{"formula": "ZrNb2N3", "sg": "R32, no. 155", "case": "neutral Zr vacancy defect, 48-atom cell", "xc": "r2SCAN+D3(BJ)-ATM+SOC", "electronic DOS in a window of about ±0.4 eV centered on the Fermi energy [states/eV per atom]": 0.319}
{"formula": "Ru2CoCu", "sg": "P-6m2, no. 187", "case": "(11-20) face, 3.9 Å film", "xc": "HSEsol", "calculated band gap Eg [eV]": 0.00}